Formula, Space group, System, Method, Result
ordered Zn₀.₅Cd₀.₅Se, P4/mmm, -, DFT-r2SCAN, electronic density of states near the Fermi level (within about 0.2 eV) 0.265 states/eV per atom; mean Fermi velocity ⟨vF⟩ 3.405 10⁵ m/s
Sc₂LaNi, P4mm, -, DFT-r2SCAN, "electronic density of states near the Fermi level (within about 0.2 eV) 1.394 states/eV per atom; mean Fermi velocity ⟨vF⟩ 2.237 10⁵ m/s; ħω_p (directional average) 3.034 eV; intraband plasma frequency ωp (E ∥ ab) 3.340 eV; ħω_p,c 2.306 eV; (ρλ)_avg over directions 14.98 10⁻¹⁶ Ω m²"
Hf₄RhIn, P4/mmm, "+2.4% equibiaxial strain in (001), other strain components zero", DFT (LDA), electronic density of states near the Fermi level (within about 0.2 eV) 0.717 states/eV per atom
Ti₂SiC, P4/mmm, -, DFT-PBEsol, electronic density of states near the Fermi level (within about 0.2 eV) 0.213 states/eV per atom; mean Fermi velocity ⟨vF⟩ 3.304 10⁵ m/s; G_VRH 82.15 GPa; Hill Young's modulus EH 211.6 GPa; elastic stiffness coefficient c11 286.3 GPa; elastic stiffness coefficient c12 151.7 GPa
WTaGe₂Si₂, Cm, -, DFT-PBEsol, electronic density of states near the Fermi level (within about 0.2 eV) 0.248 states/eV per atom; G_VRH 155.1 GPa; Hill Young's modulus EH 366.9 GPa; ħω_p (directional average) 4.270 eV; (ρλ)_avg over directions 17.95 10⁻¹⁶ Ω m²; Poisson's ratio νH in the Hill approximation 0.183
TiMoS₃Se, P3m1, "uniaxial strain ∥ [11-20]: +2.25%, transverse dimensions constant", DFT (LDA), electronic density of states near the Fermi level (within about 0.2 eV) 0.402 states/eV per atom
TiPt₄Al, Cmmm, -, DFT-HSE06, electronic density of states near the Fermi level (within about 0.2 eV) 0.341 states/eV per atom
Mo₃Rh, P6₃/mmc, -, HISS+SOC, electronic density of states near the Fermi level (within about 0.2 eV) 0.945 states/eV per atom